Computed values

Within r²SCAN+rVV10 with HSE06 band edges, Pc Ag2ZnSiS4(010) on Fd-3m Si(111) is found to have a valence band offset (Ag2ZnSiS4 relative to Si) of -1.57 eV and a conduction band offset (Ag2ZnSiS4 relative to Si) of 0.292 eV.
Ta(100) [Im-3m] on a Cs2PbCl6(100) [Fm-3m] substrate was studied in r²SCAN+rVV10 with HSE06 band edges (remark: this method failed a lab check: a barrier's change between two metals on one substrate), where its electron Schottky barrier equals 0.545 eV and its hole Schottky barrier equals 1.88 eV.
Within r²SCAN+rVV10, TiAl(110) [P4/mmm] deposited on GaP(110) [F-43m] (remark: this method failed a lab check: work of separation) is found to have an ideal work of separation of 1.92 J m⁻².
the interface between Mo and Ga2AsSb(001) was studied in r²SCAN with HSE06 band edges (remark: this method failed a lab check: a barrier's change between two contacts on one III–V crystal; this method failed a lab check: a barrier's change between two nitrides or other such compounds on Si or Ge), where its electron Schottky barrier equals 0.227 eV and its hole Schottky barrier equals 0.185 eV.
Within r²SCAN+rVV10, PbTe(110) [Fm-3m] deposited on CuInSe2(110) [I-42d] is found to have an ideal work of separation of 0.482 J m⁻², a shortest distance across the interface of 2.86 angstrom and a potential step due to the interface dipole of -0.852 eV.
Bi2GeTe4(0001) [R-3m] deposited on NaMgAs(001) [P4/nmm] was studied in r²SCAN+rVV10, where its ideal work of separation equals 0.320 J m⁻², its shortest distance across the interface equals 3.09 angstrom and its potential step due to the interface dipole equals 1.14 eV.
R-3m Bi4Se3(0001) on R-3c CaCO3(0001) was studied in r²SCAN+rVV10, where its shortest distance across the interface equals 2.90 angstrom and its potential step due to the interface dipole equals 0.246 eV.
ThGe(100) [Fm-3m] deposited on TiC(100) [Fm-3m] was studied in r²SCAN+rVV10, where its ideal work of separation equals 2.40 J m⁻², its shortest distance across the interface equals 2.06 angstrom and its interfacial contact potential equals -0.769 eV.
Ta2AlC(0001) [P6_3/mmc] deposited on Cu(111) [Fm-3m] was studied in r²SCAN+rVV10, where its ideal work of separation equals 4.58 J m⁻², its shortest distance across the interface equals 2.49 angstrom and its interfacial contact potential equals 0.255 eV.
Ag(100) [Fm-3m] deposited on IrP3(100) [Im-3] was studied in r²SCAN+rVV10, where its shortest distance across the interface equals 2.49 angstrom and its potential step due to the interface dipole equals -0.841 eV.
Within r²SCAN+rVV10 with HSE06 band edges, Mo(110) [Im-3m] on an AlSb(110) [F-43m] substrate (remark: this method failed a lab check: a barrier's change between two metals on one substrate) is found to have an electron Schottky barrier of 0.688 eV and a hole Schottky barrier of 0.866 eV.
Within r²SCAN+rVV10, Fd-3m C(111) on P63/mmc BaAgP(11-20), fit 3 is found to have a shortest distance across the interface of 1.96 angstrom.
As(0001) [R-3m] deposited on W(100) [Im-3m], lattice match 2 was studied in r²SCAN+rVV10, where its ideal work of separation equals 3.21 J m⁻², its shortest distance across the interface equals 2.42 angstrom and its interfacial contact potential equals -0.0376 eV.
Within r²SCAN+rVV10, ScSb(100) [Fm-3m] deposited on Ru(10-10) [P6_3/mmc] is found to have an ideal work of separation of 3.08 J m⁻², a shortest distance across the interface of 2.54 angstrom and an interfacial contact potential of -0.568 eV.
Cu3Au(100) [Pm-3m] deposited on SrO(100) [Fm-3m] was studied in r²SCAN+rVV10 (remark: this method failed a lab check: work of separation), where its ideal work of separation equals 0.971 J m⁻².
I41/amd TbPO4(100) on Fd-3m Ge(111) was studied in r²SCAN+rVV10, where its ideal work of separation equals 0.682 J m⁻², its shortest distance across the interface equals 2.02 angstrom and its potential step due to the interface dipole equals -0.197 eV.
Within r²SCAN with HSE06 band edges, the interface between TiSi and AlGaAs2(110) (remark: this method failed a lab check: a barrier's change between two contacts on one III–V crystal; this method failed a lab check: a barrier's change between two nitrides or other such compounds on Si or Ge) is found to have an electron Schottky barrier of 0.862 eV and a hole Schottky barrier of 0.877 eV.
Pa(101) [I4/mmm] deposited on CrN(100) [Fm-3m] was studied in r²SCAN+rVV10, where its shortest distance across the interface equals 2.35 angstrom and its potential step due to the interface dipole equals -0.120 eV.
Im-3m Li(110) on Pnma Sr3GeO(100) was studied in r²SCAN+rVV10, where its shortest distance across the interface equals 1.89 angstrom and its potential step due to the interface dipole equals 1.46 eV.
AgCl(110) [Fm-3m] deposited on BP(110) [F-43m] was studied in r²SCAN+rVV10, where its ideal work of separation equals 1.23 J m⁻², its shortest distance across the interface equals 1.90 angstrom and its potential step due to the interface dipole equals -0.500 eV.
Within HSE06 + SOC, the Si/Ge interface, pseudomorphic on Si0.25Ge0.75(001) is found to have a conduction band offset (Ge relative to Si) of 0.727 eV, a valence band offset (Si relative to Ge) of -0.651 eV, a computed energy gap of Si of 0.627 eV and a computed energy gap of Ge of 0.704 eV. Experiment gives the interface of Si with Ge a conduction band offset of 0.12 eV (Si's edge is the higher, 298 K, n-n heterojunction, Ge grown on cleaved Si, capacitance-voltage) and a valence band offset of 0.81 eV (Ge's edge is the higher, strained Ge on (001) Si).
the interface between Mo and InP(001) was studied in r²SCAN, where its interface energy per unit area equals 0.707 J m⁻².
In0.5Ga0.5Sb/In0.25Al0.25Ga0.5As0.5Sb0.5 on GaSb(001) was studied in HSE06 + SOC, where its conduction band offset (In0.25Al0.25Ga0.5As0.5Sb0.5 relative to In0.5Ga0.5Sb) equals -0.0912 eV, its valence band offset (In0.5Ga0.5Sb relative to In0.25Al0.25Ga0.5As0.5Sb0.5) equals 0.447 eV, its computed energy gap of In0.5Ga0.5Sb equals 0.328 eV and its computed energy gap of In0.25Al0.25Ga0.5As0.5Sb0.5 equals 0.684 eV.
a 4H-SiC channel with an a-Y0.6Ge0.4O1.7 dielectric was studied in r²SCAN with hybrid band edges (remark: a learned potential made the glass; this method failed a lab check: barrier for electrons), where its conduction band offset (Y0.6Ge0.4O1.7 relative to 4H-SiC) equals 0.423 eV.